| formula | space group | functional | result |
|---|---|---|---|
| Ag<sub>2</sub>Cu<sub>2</sub>In<sub>3</sub>Sn | Pmm2, #25 | PBE | density 8.255 g/cm³; mean distance to the nearest neighbour 2.736 Å; lattice constant a 3.591 Å; lattice constant b 4.332 Å; lattice constant c 10.42 Å; mean distance from the Ag site to its 9 nearest neighbours 2.963 Å |
| ZrVC<sub>2</sub> | P4/mmm, #123 | PBE | density 6.208 g/cm³; mean distance to the nearest neighbour 2.208 Å; lattice constant a 3.173 Å; lattice constant c 4.415 Å; mean distance from the Zr site to its 6 nearest neighbours 2.232 Å |